Simulation summary

compound  method  remark  log10 of the rate constant in s⁻¹ (300 °C, in 100 Pa of N2)
the gas-phase reaction Hf(CH3O)(MeCp)2(CH3) → Hf(cyclo[C(CH2)CHCHCHCH])(MeCp)(CH3) + CH3OH  transition-state theory on PBE0-D3(BJ) with Lindemann falloff  the same calculation in ωB97M-V missed its lab check on main-group rates; the saddle lies below the separated products  -5.3